Computed values

When As substituting for Ge in HfTi9Ge6 (P312) (1 in 12) is calculated with SOGGA (remark: doubtful: it includes the strain energy of another functional's geometry), the substitution energy is -0.52 eV.
We ran DFT (r2SCAN) on Se substituting for C (site 2 of 5) in Zr2Ta2MoC5 (Imm2) (1 in 15) and found that its substitution energy is 1.05 eV.
When C substituting for As in Fr3Cu3As2 (R-3m) (1 in 8) is calculated with DFT (r2SCAN), the substitution energy is 3.70 eV.
We ran DFT (PBEsol) on a lead-for-platinum substitution (site 2 of 2) in Pt3CuAl8 (C2/m) (1 in 9) (remark: doubtful) and found that its substitution energy is 3.32 eV.
We ran r2SCAN+D3(BJ)-ATM+SOC on a copper-for-magnesium substitution in Ca4MgAu (F-43m) (1 in 4) and found that its substitution energy is 0.67 eV.
We ran hybrid DFT (HSE06) on an antimony-for-selenium substitution in Mg3ZnSe4 (P-43m) (1 in 16) (remark: doubtful: it includes the strain energy of another functional's geometry) and found that its substitution energy is 3.61 eV.
When a lead-for-arsenic substitution in rhombohedral arsenic(III) telluride (1 in 14) is calculated with SCAN (remark: doubtful: it includes the strain energy of another functional's geometry), the substitution energy is -0.17 eV.
When a palladium-for-platinum substitution (14-fold site) in Pt3Ni4Ge4 (P3m1) (1 in 9) is calculated with PET-OMat-S (machine-learned potential), the substitution energy is -0.10 eV.
When a cobalt-for-copper substitution in BaCu2Ga5 (Immm) (1 in 8) is calculated with optPBE-vdW (remark: doubtful: it includes the strain energy of another functional's geometry), the substitution energy is -0.25 eV.
We ran r2SCAN+D3(BJ)-ATM on Na substituting for Ca in CaCuF5 (C2/c) (1 in 4) (remark: not the ground state; doubtful: it includes the strain energy of another functional's geometry) and found that its substitution energy is 7.04 eV.
We ran r2SCAN+rVV10 on a bismuth-for-tellurium substitution (site 2 of 3) in Hf2NbS3Te3 (P3m1) (1 in 12) (remark: doubtful) and found that its substitution energy is 1.45 eV.
When a tantalum-for-polonium substitution in Cs2PoI6 (Fm-3m) (1 in 4) is calculated with DFT (PBEsol), the substitution energy is -0.57 eV.